| Compound | Symmetry | Case | Functional | Remark | Result |
|---|---|---|---|---|---|
| GeNSc3 | P4/mbm, no. 127 | (100) surface plane, 9.1 Å thick | HSE06 | - | mean density of states in a window of roughly ±0.2 eV centred on E_F 0.623 states/eV per atom |
| NiSiTi | P-62m, no. 189 | germanium on the silicon site (next to 3 Ni and 6 Ti), substitution level 1/9 | r2SCAN | - | cell parameter a 6.076 Å; unit-cell parameter c 3.667 Å; mean dopant-site bond length (CN = 9) 2.526 Å; change in average atomic volume 0.620 % |
| InPtV6 | Pm-3, no. 200 | palladium on the platinum site, substitution level 1/4 | PBEsol | - | energy of substitution 1.28 eV |
| Cu3GaLa2 | Fmmm, no. 69 | palladium on the copper site (site 2 of 2), 8.33% Pd-doped | HSE06 | - | mean density of states in a window of roughly ±0.4 eV centred on E_F 0.644 states/eV per atom |
| YNi2Ga | P63/mmc | neutral C interstitial, 32-atom cell, from the pure elements | HSE06 | doubtful: it includes the strain energy of another functional's geometry | energy of formation 1.21 eV |
| Al3InP2Sb2 | P3m1, no. 156 | - | HSE06 | - | electron band mass 0.22 m₀ |
| ordered Cs0.5Na2.5Bi | P3m1, no. 156 | (11-20) surface plane, 10.9 Å thick | mTASK | - | valence band maximum below the vacuum level 2.61 eV |
| TaV5W6 | Immm, no. 71 | - | PBEsol | - | mean density of states in a window of roughly ±0.4 eV centred on E_F 0.834 states/eV per atom; isotropic shear modulus μ (Hill approximation) 74.43 GPa; aggregate Young's modulus Y (VRH) 204.0 GPa; Hill-averaged Poisson ratio 0.370; longitudinal acoustic velocity (polycrystalline average) 4.975 km/s; aggregate shear-wave velocity V_S 2.258 km/s |